{"compound": "wurtzite CoO(0001) with 5.7 bridging OH per nm² (a model of cobalt's native oxide) versus methylated amorphous SiO2 (a model of SiOCH), with 2.8 Si-CH3 and 1.4 OH per nm²", "system": "initial uptake of tricarbonyl(2,3-dimethylbutadiene)ruthenium with no inhibitor, precursor at 10 Pa", "method": "transition-state theory on r2SCAN+rVV10 (no better than guessing on published processes)", "remark": "this method missed its lab check on sticking probabilities; first steps on ideal surfaces, not a film's selectivity; one patch of a glass that a learned potential made; the limits are for a further step that takes 1 s or no time; the slab may have a lower form; this approach missed its lab check on selectivity; uptake on SiOCH may be too low; uptake on oxidised Co may be too low", "lower limit of log10 of the uptake rate on oxidised Co over that on SiOCH (150 °C)": 0.8, "lower limit of log10 of the uptake rate on oxidised Co over that on SiOCH (250 °C)": 0.7, "lower limit of log10 of the uptake rate on oxidised Co over that on SiOCH (350 °C)": 0.7, "upper limit of log10 of the uptake rate on oxidised Co over that on SiOCH (150 °C)": 3.9, "upper limit of log10 of the uptake rate on oxidised Co over that on SiOCH (250 °C)": 4.8, "upper limit of log10 of the uptake rate on oxidised Co over that on SiOCH (350 °C)": 5.4}